Simulation summary

According to r²SCAN, an O atom (bonded to 3 In; to 4 In without the defect; 2.61 Å from the defect) at an O vacancy (charge +2; the missing O was bonded to 4 In; nearest metals In at 2.2 Å, In at 2.2 Å, In at 2.4 Å, In at 2.4 Å and In at 3.0 Å) in non-crystalline In-Zn oxide of metal composition In:Zn = 5:1 (remark: such values missed their lab check; a learned potential made the glass) has a NQCC C_Q for ¹⁷O of 2.79 MHz and an asymmetry parameter η of the electric field gradient tensor of 0.70.

According to HSE06 on r2SCAN geometries, an O atom (bonded to 1 In and 2 Ga; 3.68 Å from the defect) at an O vacancy holding two H (charge +2; as one H on metal and a hydroxyl; the missing O was bonded to 3 Ga; nearest metals Ga at 1.8 Å, Ga at 2.1 Å, Ga at 2.1 Å, Ga at 3.1 Å and Ga at 3.6 Å) in non-crystalline In-Ga oxide of metal composition In:Ga = 1:5 (remark: such values missed their lab check; a learned potential made the glass) has a NQCC C_Q for ¹⁷O of 5.72 MHz.